{"formula": "CrMo2V3", "sg": "Cmmm, orthorhombic", "xc": "r2SCAN", "maximum ρλ over the transport axes [×10⁻¹⁶ Ω m²]": 14.2}
{"formula": "Ti3Nb3Si2", "sg": "R32", "xc": "r2SCAN", "maximum ρλ over the transport axes [×10⁻¹⁶ Ω m²]": 11.5, "current spin polarisation P [%]": 11}
{"formula": "PrRuSi2", "sg": "P2_1/m, monoclinic", "xc": "r2SCAN", "maximum ρλ over the transport axes [×10⁻¹⁶ Ω m²]": 28.9}
{"formula": "AuGa3V12", "sg": "Pmmm, orthorhombic", "xc": "r2SCAN", "maximum ρλ over the transport axes [×10⁻¹⁶ Ω m²]": 25.8}
{"formula": "AuSb", "sg": "Cm, monoclinic", "xc": "r2SCAN", "maximum ρλ over the transport axes [×10⁻¹⁶ Ω m²]": 16.9}
{"formula": "Rh5Sn2Y", "sg": "Immm, orthorhombic", "xc": "r2SCAN", "maximum ρλ over the transport axes [×10⁻¹⁶ Ω m²]": 19.0, "current spin polarisation P [%]": 11}
{"formula": "Ga3Nb2Rh", "sg": "P6_3/mmc, hexagonal", "xc": "r2SCAN", "maximum ρλ over the transport axes [×10⁻¹⁶ Ω m²]": 23.0}
{"formula": "CoSiTi", "sg": "P2_1/m, monoclinic", "xc": "r2SCAN", "maximum ρλ over the transport axes [×10⁻¹⁶ Ω m²]": 87.7, "current spin polarisation P [%]": 9}
{"formula": "CoNi2", "sg": "Immm, orthorhombic", "xc": "r2SCAN", "maximum ρλ over the transport axes [×10⁻¹⁶ Ω m²]": 9.26, "current spin polarisation P [%]": 52}
{"formula": "Nb2Pd2Pt", "sg": "Immm, orthorhombic", "xc": "r2SCAN", "maximum ρλ over the transport axes [×10⁻¹⁶ Ω m²]": 18.8}
{"formula": "Ca2Ni3Cu", "sg": "R-3m", "xc": "r2SCAN", "maximum ρλ over the transport axes [×10⁻¹⁶ Ω m²]": 13.8}
{"formula": "Am2Cl8Rb", "sg": "C2/m, monoclinic", "xc": "r2SCAN+rVV10", "maximum ρλ over the transport axes [×10⁻¹⁶ Ω m²]": 163, "current spin polarisation P [%]": 100}
{"formula": "AgIn2La", "sg": "I4/mmm, tetragonal", "xc": "r2SCAN", "maximum ρλ over the transport axes [×10⁻¹⁶ Ω m²]": 29.6}
{"formula": "Zr2CuSi4", "sg": "Cmcm", "xc": "r2SCAN", "maximum ρλ over the transport axes [×10⁻¹⁶ Ω m²]": 51.7}
{"formula": "Fe2Pt", "sg": "Immm", "xc": "r2SCAN", "maximum ρλ over the transport axes [×10⁻¹⁶ Ω m²]": 11.1, "current spin polarisation P [%]": 55}
{"formula": "PdPt5Te12", "sg": "C2/m, monoclinic", "xc": "r2SCAN+rVV10", "maximum ρλ over the transport axes [×10⁻¹⁶ Ω m²]": 43.8}